tetragonal Fe4CoAl2 (No. 139)
functional: r²SCAN
density: 6.71 g/cm3
energy above the convex hull of competing phases: 59 meV per atom
E_coh: 4.58 eV/atom
N(E_F): 0.58 per eV per atom

TiNiZn3 (P4/nmm)
functional: r²SCAN
E_p,mid/E_p,max of the three principal plasma energies: 1
solar absorptance α_s (flat surface): 41 %
daylight transmittance at a film thickness of 200 nm: 0.00 %
−ε_1/ε_2 at 555 nm: 0.00
555 nm reflectivity: 52 %
variation of reflectance R with polarisation at 555 nm: 7 points

ilmenite-type CuVO3 (No. 148)
functional: r2SCAN+U
BTE-calculated LTC along the a axis at 300 K using r2SCAN+U: 4.18 W/mK
lattice thermal conductivity along the b axis at 300 K (BTE, r2SCAN+U): 4.18 W/mK
c-axis lattice thermal conductivity at 300 K from the Boltzmann transport equation with r2SCAN+U: 2.20 W/mK
lattice thermal conductivity along the most conductive direction at 300 K (BTE, r2SCAN+U): 4.18 W/mK
MFP above which phonons contribute half of κ_L at 300 K from the Boltzmann transport equation with r²SCAN+U: 15.4 nm
average lattice thermal conductivity of the isotopically pure crystal at 300 K (BTE, r2SCAN+U): 3.52 W/mK

zircon-type ScAsO4 (I41/amd)
functional: Boltzmann equation in r2SCAN
Wigner coherence term as a fraction of the total lattice thermal conductivity at 300 K (r2SCAN, Boltzmann transport): 4.85 %
κ_L,max/κ_L,min at 300 K (r2SCAN, BTE): 1.24
lowest principal lattice thermal conductivity at 300 K from the phonon Boltzmann equation with r2SCAN force constants: 9.48 W/mK
average relative linewidth ⟨Γ/ω⟩ at 300 K from the r2SCAN phonon Boltzmann equation: 1.65 %
directionally averaged lattice thermal conductivity κ_L at 300 K from the r2SCAN phonon BTE: 10.25 W/mK
r2SCAN orientationally averaged lattice thermal conductivity κ_lat for 20 nm grains at 300 K: 5.01 W/mK

trigonal Pb2Pr4Cl3 (No. 164)
functional: isotropic Eliashberg theory in r2SCAN
superconducting transition temperature from isotropic Eliashberg theory: 0.8 K

orthorhombic Mn3Al2B2 (No. 65)
functional: r²SCAN
attenuation length at a wavelength of 30.4 nm from time-dependent DFT: 35.9 nm
attenuation length at a wavelength of 58.4 nm from time-dependent DFT: 12.6 nm
TD-DFT reflectivity R at λ = 30.4 nm: 0.39 %
TD-DFT reflectivity R at λ = 58.4 nm: 18.2 %

trigonal InSiS3 (No. 162)
functional: TASK
computed E_g^dir − E_g (TASK): 0.42 eV

monoclinic ZnBe2Te3 (No. 9)
functional: HSE
computed smallest valence-to-conduction band separation at the same k-point: 3.11 eV
computed band gap with SOC: 2.44 eV
density: 5.29 g/cm3
energy above the convex hull of competing phases: 14 meV per atom

Magnéli phase V6O11, (1 0 2) slab
functional: r2SCAN+rVV10
workfunction: 4.92 eV

orthorhombic YSc2Rh (No. 62)
functional: r²SCAN
volume: 23.3 Å3/atom

monoclinic InSbTe4 (No. 12)
functional: HSE06+D3
formation energy per atom: -0.13 eV/atom

tetragonal Sr3Cu2O4Cl2 (No. 139)
functional: HSE06, on the structure from r2SCAN, of the electrons alone, at long wavelengths
birefringence Δn: 0.240
refractive index (RI): 2.030

tetragonal Mg2HgZnS4 (No. 121)
functional: r2SCAN+rVV10
r2SCAN Boltzmann-transport lattice thermal conductivity κ_l along the best-conducting direction at 300 K: 4.03 W/mK
κ_L/κ_L,bulk for 50 nm grains at 300 K (r2SCAN+vdW): 54.7 %

triclinic Cu13Si2 (No. 2)
functional: r2SCAN+rVV10
magnetic moment per atom: 0.00 μ_B/atom

cubic Cs3SbS3 (No. 198), (1 1 0) slab
functional: r2SCAN+rVV10
γ_surf: 0.27 J m-2

hexagonal Hf2SnP (No. 194)
functional: r2SCAN+rVV10
density: 10.37 g/cm3
energy above the convex hull of competing phases: 58 meV per atom
E_coh: 6.02 eV/atom
N(E_F): 0.67 per eV per atom